When monoclinic (P21/c) HfO2 with Gd on 6.25% of the cation sites and compensating vacancies on 1.56% of the O sites (clamped to the polar phase's (111) plane at -1% biaxial strain, in its own lowest orientation, one quasi-random Hf30Gd2O63 cell) is calculated with r2SCAN+rVV10 (remark: the monoclinic phase is strongly distorted), the mean Z* of Gd is 3.97 e, the mean Z* of Hf is 5.15 e and the mean Z* of O is -2.58 e. We ran r2SCAN+rVV10 on polar orthorhombic (Pca21) ZrO2 with Gd on 6.25% of the cation sites and compensating vacancies on 1.56% of the O sites ((001) film, equibiaxial strain -1%, one SQS realization, cell contents Zr30Gd2O63) and found that its mean Z* of Gd is 4.07 e, its mean Z* of Zr is 5.35 e and its mean Z* of O is -2.68 e. When the polar Pca2₁ phase of HfO2 with 6.25 cat.% Gd and 6.25 cat.% Ta (stress-free, Hf28Gd2Ta2O64 SQS supercell, one configuration) is calculated with r2SCAN+rVV10, the mean Z* of Gd is 4.05 e, the mean Z* of Hf is 5.22 e, the mean Z* of Ta is 6.19 e and the mean Z* of O is -2.60 e. When gadolinium–gallium co-doped tetragonal Hf0.5Zr0.5O2 (P42/nmc), on 6.25% and 6.25% of cation sites respectively, with 3.12% of O sites vacant as compensation (stress-free, Hf14Zr14Gd2Ga2O62 SQS supercell, one configuration) is calculated with r2SCAN+rVV10, the mean Z* of Gd is 4.04 e, the mean Z* of Hf is 5.22 e, the mean Z* of Zr is 5.32 e, the mean Z* of Ga is 3.25 e and the mean Z* of O is -2.62 e. When gadolinium–cerium co-doped tetragonal HfO2 (P42/nmc), on 12.5% and 6.25% of cation sites respectively, with 3.12% of O sites vacant as compensation (stress-free, Hf26Gd4Ce2O62 SQS supercell, one configuration) is calculated with r2SCAN+rVV10 (remark: the tetragonal cell is distorted, and is tetragonal only on average), the mean Z* of Gd is 4.05 e, the mean Z* of Hf is 5.23 e, the mean Z* of Ce is 5.31 e and the mean Z* of O is -2.62 e. We ran r2SCAN+rVV10 on gadolinium–titanium co-doped tetragonal HfO2 (P42/nmc), on 12.5% and 6.25% of cation sites respectively, with 3.12% of O sites vacant as compensation (stress-free, Hf26Gd4Ti2O62 SQS supercell, one configuration) (remark: the tetragonal cell is distorted, and is tetragonal only on average; nearer to cubic than to tetragonal) and found that its mean Z* of Gd is 4.05 e, its mean Z* of Hf is 5.20 e, its mean Z* of Ti is 4.91 e and its mean Z* of O is -2.60 e. When gadolinium–germanium co-doped tetragonal ZrO2 (P42/nmc), on 12.5% and 6.25% of cation sites respectively, with 3.12% of O sites vacant as compensation (stress-free, Zr26Gd4Ge2O62 SQS supercell, one configuration) is calculated with r2SCAN+rVV10 (remark: the tetragonal cell is distorted, and is tetragonal only on average), the mean Z* of Gd is 4.04 e, the mean Z* of Zr is 5.36 e, the mean Z* of Ge is 3.88 e and the mean Z* of O is -2.63 e. We ran r2SCAN+rVV10 on Gd-doped, O-deficient tetragonal Hf0.5Zr0.5O2 (P42/nmc) with Gd on 6.25% of cation sites and compensating vacancies on 1.56% of O sites (εxx = εyy = +3% referred to the polar phase's (001) plane, this phase's own lowest-energy orientation, one SQS realization, Hf15Zr15Gd2O63) (remark: the tetragonal cell is distorted, and is tetragonal only on average) and found that its mean Z* of Gd is 3.99 e, its mean Z* of Hf is 5.13 e, its mean Z* of Zr is 5.25 e and its mean Z* of O is -2.60 e. When Gd,Ga-codoped polar orthorhombic (Pca2_1) ZrO2 with Gd on 6.25% and Ga on 6.25% of the cation sites and compensating vacancies on 3.12% of the O sites (stress-free, Zr28Gd2Ga2O62 SQS supercell, one configuration) is calculated with r2SCAN+rVV10, the mean Z* of Gd is 4.02 e, the mean Z* of Zr is 5.30 e, the mean Z* of Ga is 3.43 e and the mean Z* of O is -2.63 e. When tetragonal (P42/nmc) ZrO2 with Gd on 12.5% of the cation sites and compensating vacancies on 3.12% of the O sites (clamped to the polar phase's (111) plane at 0% biaxial strain, in its own lowest orientation, one quasi-random Zr28Gd4O62 cell) is calculated with r2SCAN+rVV10 (remark: the tetragonal cell is distorted, and is tetragonal only on average), the mean Z* of Gd is 4.04 e, the mean Z* of Zr is 5.38 e and the mean Z* of O is -2.69 e. When ZrO2 with the monoclinic P21/c structure and dual cation substitution by Gd (6.25%) and Nb (6.25%) (stress-free, Zr28Gd2Nb2O64 SQS supercell, one configuration) is calculated with r2SCAN+rVV10, the mean Z* of Gd is 4.04 e, the mean Z* of Zr is 5.33 e, the mean Z* of Nb is 6.31 e and the mean Z* of O is -2.65 e. When Gd-substituted m-phase Hf0.5Zr0.5O2 (P21/c) with a Gd cation fraction of 12.5% and a compensating O-vacancy fraction of 3.12% (stress-free, Hf14Zr14Gd4O62 SQS supercell, one configuration) is calculated with r2SCAN+rVV10, the mean Z* of Gd is 3.99 e, the mean Z* of Hf is 5.12 e, the mean Z* of Zr is 5.19 e and the mean Z* of O is -2.59 e. When ZrO2, tetragonal, S.G. P42/nmc, cation sites 12.5% Gd and 12.5% Nb (stress-free, Zr24Gd4Nb4O64 SQS supercell, one configuration) is calculated with r2SCAN+rVV10, the mean Z* of Gd is 4.12 e, the mean Z* of Zr is 5.48 e, the mean Z* of Nb is 5.97 e and the mean Z* of O is -2.68 e. We ran r2SCAN+rVV10 on tetragonal (P42/nmc) ZrO2 with Gd on 18.8% of the cation sites and compensating vacancies on 4.69% of the O sites (stress-free, one quasi-random Zr26Gd6O61 cell) (remark: the tetragonal cell is distorted, and is tetragonal only on average; nearer to cubic than to tetragonal) and found that its mean Z* of Gd is 4.04 e, its mean Z* of Zr is 5.37 e and its mean Z* of O is -2.69 e. When monoclinic (P21/c) Hf0.5Zr0.5O2 with Gd on 12.5% of the cation sites and compensating vacancies on 3.12% of the O sites (clamped to the polar phase's (111) plane at +2% biaxial strain, in its own lowest orientation, one quasi-random Hf14Zr14Gd4O62 cell) is calculated with r2SCAN+rVV10, the mean Z* of Gd is 4.01 e, the mean Z* of Hf is 5.14 e, the mean Z* of Zr is 5.20 e and the mean Z* of O is -2.59 e. We ran r2SCAN+rVV10 on P42/nmc tetragonal Hf0.5Zr0.5O2:(Gd,F), Gd on 3.12% of cation sites, F on 1.56% of anion sites (stress-free, Zr16Hf15GdO63F SQS supercell, one configuration) and found that its mean Z* of Gd is 4.05 e, its mean Z* of Hf is 5.30 e, its mean Z* of Zr is 5.39 e, its mean Z* of O is -2.67 e and its mean Z* of F is -1.64 e.